Formula & Symmetry & System & observed & Functional & Remark & Result \\
\hline
FeRh4 & I4/mmm & Ni substituting for Fe, 1 in 5 & - & DFT-PBEsol & not the ground state & energy of substitution -0.02 eV \\
NiCu2Al & I-4m2 & neutral Cu vacancy (site 1 of 2), 32-atom cell & - & DFT (r2SCAN) & - & D(E) averaged from about 0.4 eV below to about 0.4 eV above E$_{F}$ 0.397 states/eV per atom \\
1T-PtS2 & P-3m1 & Bi substituting for Pt, 1 in 9 & undoped PtS2 (P-3m1): band gap = 0.95 eV & hybrid DFT (HSE06) & doubtful & calculated largest gap near E$_{F}$ 0.590 eV \\
Zr$_{2}$S & #194 & Mo$_\text{Zr}$ center, 1/16 substitution & - & r2SCAN+SOC & - & D(E) averaged from about 0.4 eV below to about 0.4 eV above E$_{F}$ 0.608 states/eV per atom \\
CsClF$_{2}$ & #58 & neutral V$_\text{F}$ center, 32-atom host supercell, chemical potentials taken from the elemental phases & - & SOGGA & doubtful: it includes the strain energy of another functional's geometry & formation energy 2.47 eV \\
MgMo$_{2}$Si$_{2}$ & #127 & - & - & TM & - & D(E) averaged from about 0.2 eV below to about 0.2 eV above E$_{F}$ 0.186 states/eV per atom \\
Ca$_{3}$Cu$_{4}$Ga$_{4}$ & #217 & - & - & DFT (LDA) & doubtful: it includes the strain energy of another functional's geometry & formation enthalpy -0.35 eV per atom \\
AlB$_{2}$N$_{3}$ & #193 & 2D slab, thickness of 3 layers & - & r2SCAN+rVV10 & - & nearest-neighbor distance averaged over all atoms 1.513 Å; thickness t measured between outermost atomic centres 7.050 Å; average interlayer distance d 3.507 Å \\
Sc$_{3}$AgIn$_{2}$ & #164 & Cd$_\text{Ag}$ center, 1/6 substitution & - & DFT-PBEsol & - & D(E) averaged from about 0.4 eV below to about 0.4 eV above E$_{F}$ 0.822 states/eV per atom \\
BaCrP$_{2}$O$_{7}$ & #2 & - & - & DFT (r2SCAN) & - & total magnetic moment per atom 0.36 μB per atom \\
HgSbP(11-20) & #156 & 5.8 Å thick film & - & DFT-PBEsol & - & calculated band-gap energy 0.63 eV \\
AgSe$_{2}$O$_{5}$ & #2 & neutral Cu$_\text{i}$ center, 32-atom supercell & - & r2SCAN+D3(BJ) & doubtful: a label or description may not fit the structure that was computed & net spin magnetic moment per cell 0.001 Bohr magnetons; maximum site-projected spin moment 0.001 Bohr magnetons \\
Li$_{2}$RuBr$_{6}$ & #148 & - & - & r2SCAN+rVV10 & - & total magnetic moment per atom 0.22 μB per atom \\
MnFe$_{6}$Ge$_{6}$(10-11) & #191 & 7.5 Å thick film & - & DFT-PBEsol & - & E$_{vac}$ − E$_{F}$ 4.71 eV \\
SrRu$_{2}$O$_{6}$ & #162 & F$_\text{O}$ center, 1/18 substitution & - & PBEsol+DMFT & - & max. long-lived d moment (PM state) 2.154 Bohr magnetons; largest equal-time local magnetic moment of any d shell 2.527 Bohr magnetons \\
ordered HfGa$_{0.5}$Al$_{1.5}$ & #166 & neutral Al$_\text{Ga}$ center, 24-atom host supercell, chemical potentials taken from the elemental phases & - & DFT-PBEsol & - & formation energy 0.11 eV \\
In$_{2}$SiO$_{5}$ & #2 & Mg$_\text{In}$ center (site 4 of 4), 1/8 substitution & - & DD-PBE0 & - & calculated largest gap near E$_{F}$ 3.933 eV; calculated energy gap between occupied and unoccupied states 1.253 eV; net spin magnetic moment per cell 1 Bohr magnetons; maximum site-projected spin moment 0.582 Bohr magnetons \\
CaNi$_{4}$B & #191 & - & - & DFT (LDA) & - & D(E) averaged from about 0.4 eV below to about 0.4 eV above E$_{F}$ 0.902 states/eV per atom \\
Ga$_{4}$NP$_{2}$As & #6 & neutral V$_\text{P}$ center (site 1 of 2), 32-atom host supercell, chemical potentials taken from the elemental phases & - & SCAN+rVV10 & doubtful: it includes the strain energy of another functional's geometry & formation energy 2.91 eV \\
Ag$_{4}$PdSn & #5 & - & - & DFT (r2SCAN) & doubtful & formation energy referenced to the R32 phases of Pd$_{5}$Sn and Ag$_{5}$Sn -25.26 meV/atom \\
Y$_{5}$NiSe$_{4}$ & #87 & C$_\text{Se}$ center, 1/12 substitution & - & DFT (r2SCAN) & - & energy of substitution 3.37 eV \\
MnNi$_{2}$Cu(100) & #139 & 7.2 Å thick film & - & DFT (r2SCAN) & - & surface energy per unit area 2.09 J/m2 \\
VPd$_{3}$ & #221 & - & - & HISS & - & D(E) averaged from about 0.4 eV below to about 0.4 eV above E$_{F}$ 0.452 states/eV per atom; DOS spin polarization near E$_{F}$ 17.42 %; maximum site-projected spin moment 2.030 Bohr magnetons \\
ZrSbSe(100) & #71 & 5.6 Å thick film & - & TASK & doubtful & D(E) averaged from about 0.2 eV below to about 0.2 eV above E$_{F}$ 0.402 states/eV per atom \\